{"compound": "Ag3F7Si", "space_group": "Cm, no. 8", "method": "HSEsol", "calculated highest occupied to lowest unoccupied eigenvalue gap [eV]": 2.757}
{"compound": "GaIn6N7", "space_group": "R-3, no. 148", "system": "O atom occupying a N lattice site (O(N)) (next to 6 In), 14.3% O", "method": "SG4", "calculated highest occupied to lowest unoccupied eigenvalue gap [eV]": 0.000}
{"compound": "ordered In0.5Ga0.5P0.5Sb0.5", "space_group": "Pmm2, no. 25", "system": "neutral missing Ga atom (v(Ga)) (next to 2 P and 2 Sb), 32-atom cell", "method": "MS1", "calculated highest occupied to lowest unoccupied eigenvalue gap [eV]": 0.000}
{"compound": "CuAu-ordered CuInS2", "space_group": "P-4m2, no. 115", "system": "Ru atom occupying an In lattice site (Ru(In)), 1 in 8", "method": "PBEsol", "calculated highest occupied to lowest unoccupied eigenvalue gap [eV]": 0.000}
{"compound": "CdCl6K4", "space_group": "R-3c, no. 167", "system": "neutral Cd self-interstitial (Cd(i)), 44-atom cell", "method": "HSE06", "calculated highest occupied to lowest unoccupied eigenvalue gap [eV]": 2.892}
{"compound": "La2O6VZn", "space_group": "R-3, no. 148", "system": "Al atom occupying a Zn lattice site (Al(Zn)), 1 in 4", "method": "Hartree-Fock", "calculated highest occupied to lowest unoccupied eigenvalue gap [eV]": 0.000}
{"compound": "BiGa2Sb", "space_group": "P-4m2, no. 115", "system": "Ge atom occupying a Bi lattice site (Ge(Bi)), 1 in 8", "method": "r2SCAN", "calculated highest occupied to lowest unoccupied eigenvalue gap [eV]": 0.000}
{"compound": "BGaP2", "space_group": "Pmc2_1, no. 26", "system": "Ge atom occupying a Ga lattice site (Ge(Ga)), 1 in 8", "method": "r2SCAN", "calculated highest occupied to lowest unoccupied eigenvalue gap [eV]": 0.000}
{"compound": "Pb7S5Se2", "space_group": "R-3m, no. 166", "system": "neutral missing S atom (v(S)) (site 3 of 3), 42-atom cell", "method": "LDA", "calculated highest occupied to lowest unoccupied eigenvalue gap [eV]": 0.180}
{"compound": "ordered Mg0.75Cd0.25S", "space_group": "P-43m, no. 215", "system": "Tl atom occupying a Cd lattice site (Tl(Cd)), 1 in 8", "method": "TASK", "calculated highest occupied to lowest unoccupied eigenvalue gap [eV]": 0.440}
{"compound": "Al3As5Ga3Sb", "space_group": "Pm, no. 6", "system": "Pb atom occupying an Al lattice site (Pb(Al)) (site 1 of 3), 1 in 12", "method": "LDA", "calculated highest occupied to lowest unoccupied eigenvalue gap [eV]": 0.000}
{"compound": "chalcopyrite As2CdGe", "space_group": "I-42d, no. 122", "system": "Si atom occupying a Ge lattice site (Si(Ge)), 1 in 8", "method": "PBEsol", "remark": "doubtful: the k-points may have missed a band edge, or a crossing of bands", "calculated highest occupied to lowest unoccupied eigenvalue gap [eV]": 0.031}
{"compound": "ordered In0.75Al0.25As", "space_group": "I-42m, no. 121", "system": "S atom occupying an As lattice site (S(As)), 1 in 16", "method": "N12", "calculated highest occupied to lowest unoccupied eigenvalue gap [eV]": 0.000}
{"compound": "Cl8Hg2PdRb2", "space_group": "C2/m, no. 12", "system": "neutral antisite Hg on the Rb sublattice (Hg(Rb)), 26-atom cell", "method": "PBEsol", "calculated highest occupied to lowest unoccupied eigenvalue gap [eV]": 0.000}
{"compound": "Ag2CdSe4Sn", "space_group": "Pm, no. 6", "system": "Cl atom occupying a Se lattice site (Cl(Se)) (site 1 of 4), 6.25% Cl", "method": "LDA", "calculated highest occupied to lowest unoccupied eigenvalue gap [eV]": 0.000}
{"compound": "inverse perovskite InNTi3", "system": "Y atom occupying a Ti lattice site (Y(Ti)), 1 in 24", "method": "PBEsol", "remark": "doubtful: the moment doesn't fit the electron count, so bands are partly filled on this k-mesh", "calculated highest occupied to lowest unoccupied eigenvalue gap [eV]": 0.000}
{"compound": "In2Ga5As6Sb", "space_group": "Cm", "system": "neutral As vacancy (site 4 of 6), 42-atom cell", "method": "r2SCAN", "calculated highest occupied to lowest unoccupied eigenvalue gap [eV]": 0.000}
{"compound": "CGa2V3", "space_group": "P4_132, no. 213", "system": "Si atom occupying a Ga lattice site (Si(Ga)), 1 in 8", "method": "PBEsol", "calculated highest occupied to lowest unoccupied eigenvalue gap [eV]": 0.000}
{"compound": "Ga2Al3N5", "space_group": "R3m", "system": "neutral N vacancy (site 3 of 5), 40-atom cell", "method": "DD-RSH-CAM", "calculated highest occupied to lowest unoccupied eigenvalue gap [eV]": 0.000}
{"compound": "As4Ga6InSb3", "space_group": "P1, no. 1", "method": "PBEsol", "calculated highest occupied to lowest unoccupied eigenvalue gap [eV]": 0.000}
{"compound": "SrZrGe2O7", "space_group": "C2", "system": "N substituting for O (site 3 of 4), 1 in 21", "method": "BLYP", "calculated highest occupied to lowest unoccupied eigenvalue gap [eV]": 0.869}
{"compound": "Te3Tl2", "space_group": "C2/m, no. 12", "system": "Se atom occupying a Te lattice site (Se(Te)) (4-fold site), 1 in 18", "method": "optB88-vdW", "calculated highest occupied to lowest unoccupied eigenvalue gap [eV]": 0.000}
{"compound": "AsGe3P2", "space_group": "C2/m, no. 12", "system": "In atom occupying a Ge lattice site (In(Ge)) (next to 1 Ge and 3 P), 1 in 18", "method": "rVV10", "calculated highest occupied to lowest unoccupied eigenvalue gap [eV]": 0.000}
{"compound": "hexagonal diamond Si", "space_group": "P6_3/mmc, no. 194", "system": "S substitutional (S(Si)), 1 in 36", "method": "PBEsol+SOC", "calculated highest occupied to lowest unoccupied eigenvalue gap [eV]": 0.000}
{"compound": "orthorhombic LaInO3", "space_group": "Pnma", "system": "As substituting for O (3-fold site), 1 in 24", "method": "HSE06", "calculated highest occupied to lowest unoccupied eigenvalue gap [eV]": 1.369, "M_tot per cell [μB]": 1, "highest spin moment of any atom [μB]": 0.427}
{"compound": "RbFeSe2", "space_group": "C2/c", "system": "P substituting for Se, 1 in 16", "method": "r2SCAN", "calculated highest occupied to lowest unoccupied eigenvalue gap [eV]": 0.212}
{"compound": "stannite CdCu2S4Sn", "system": "Si atom occupying a S lattice site (Si(S)), 1 in 16", "method": "HSE06", "calculated highest occupied to lowest unoccupied eigenvalue gap [eV]": 0.000}
{"compound": "Cu2S4SnZn", "space_group": "Pmn2_1, no. 31", "method": "B3LYP", "calculated highest occupied to lowest unoccupied eigenvalue gap [eV]": 1.512}
{"compound": "vysotskite (PdS)", "space_group": "P4_2/m, no. 84", "system": "Cr atom occupying a Pd lattice site (Cr(Pd)) (site 2 of 3), 1 in 16", "method": "MS1", "calculated highest occupied to lowest unoccupied eigenvalue gap [eV]": 0.160}
{"compound": "BiTaO4", "space_group": "Pnc2", "system": "neutral O vacancy (3-fold site), 24-atom cell", "method": "HISS", "calculated highest occupied to lowest unoccupied eigenvalue gap [eV]": 2.385}
{"compound": "orthorhombic CuGeO3", "system": "S atom occupying an O lattice site (S(O)) (3-fold site), 1 in 18", "method": "rVV10", "remark": "not the ground state; doubtful: the moment doesn't fit the electron count, so bands are partly filled on this k-mesh", "calculated highest occupied to lowest unoccupied eigenvalue gap [eV]": 0.000}
{"compound": "ClF3PdRb2", "space_group": "Amm2, no. 38", "system": "neutral Pd self-interstitial (Pd(i)), 28-atom cell", "method": "HSE06", "calculated highest occupied to lowest unoccupied eigenvalue gap [eV]": 1.832}